Compound  Space group  Case  Theory  Remark  Result
HfMnIr2  Fm-3m  Ru substituting for Ir, 1 in 16  r2SCAN  -  lattice parameter a 6.327 angstrom; average distance from the impurity site to the 8 nearest atoms 2.725 angstrom; ΔV/V (per-atom volumes) -0.249 %
Ti5IrGa2  I4/mmm  (100) surface, 11.3 Å film  HSE06  doubtful: it includes the strain energy of another functional's geometry  surface energy σ 2.0 J m-2
Sc4PdGa3  P4/mmm  neutral Pd antisite on the Sc site (8-fold site), 32-atom supercell, elemental reference states  PBEsol  -  ΔE_f 0.2 eV
Cu2PSe4  I-42m  -  HSE06  -  density of states within about 0.2 eV of the Fermi energy 0.701 states/eV per atom
Ta5Cu4Ge4  I4/m  (101) surface, 6.9 Å film  HSE12s  -  work function φ 4.3 eV
Zr4RhGa (100)  I422  film 6.6 angstroms in thickness  LDA  -  calculated E_g 0.0 eV
SrCa2Cu2  Cc  neutral Ca-site vacancy (3-fold site), 30-atom supercell, elemental reference states  HSE06  doubtful: it includes the strain energy of another functional's geometry  ΔE_f 1.2 eV
MgTe2 (010)  Pnnm  film 17.6 angstroms in thickness  TASK  -  electron affinity 3.5 eV
BiSb3S6  P2_1/m  -  PBEsol  -  V/N 24 Å3/atom
K4Zn2PbSn  Amm2  -  r2SCAN  -  formation energy -0.2 eV per atom
Ti3MoAl2 (11-20)  P-3m1  film 8.9 angstroms in thickness  HSE06  -  work function φ 4.7 eV
LaYInGa (110)  P4mm  film 7.8 angstroms in thickness  PBEsol  -  density of states within about 0.2 eV of the Fermi energy 1.206 states/eV per atom
Rh3Ga2S2  R-3m  -  HSE06  -  Θ_D (elastic) 377.8 K
LaInAl  Pnma  neutral In-site vacancy, supercell size: 24 atoms  r2SCAN  -  density of states within about 0.4 eV of the Fermi energy 0.662 states/eV per atom
Sc2Hf3N4  P-3m1  Bi substituting for Hf (3-fold site), 1 in 12  PET-MAD-S 1.6 (machine-learned potential)  -  energy of substitution 3.1 eV
ZrZn3  Pm-3m  Ta-for-Zr substitution, 1-in-8 replacement  PBEsol  -  density of states within about 0.4 eV of the Fermi energy 0.609 states/eV per atom
InGaAl3P5  Imm2  (100) surface, 5.9 Å film  optPBE-vdW  -  electron affinity 5.1 eV
Cu2SnS3 (100)  Cmc2_1  film 5.7 angstroms in thickness  AM05  -  electron affinity 4.5 eV
LiLaGe2  Pnma  -  r2SCAN  -  density of states within about 0.4 eV of the Fermi energy 0.256 states/eV per atom
VO  -  (11-20) film, about 9 Å thick  r2SCAN  doubtful: the cells may be in different spin or electronic states, so their differences needn't come from the stated change  work function φ 4.2 eV
Mg3ZnO4 (100)  P4/nmm  film 7.5 angstroms in thickness  HISS  -  electron affinity 2.4 eV
Ti6CN3  P2_1/m  -  PBEsol  -  Θ_D (elastic) 723.2 K
rock-salt BaO  Fm-3m  Si substituting for O, 1 in 27  r2SCAN  -  energy of substitution 8.5 eV
Mn5Si3-type Zr5Si3  P63/mcm  Mo substituting for Zr (8-fold site), 1 in 20  HSE06  -  energy of substitution 0.5 eV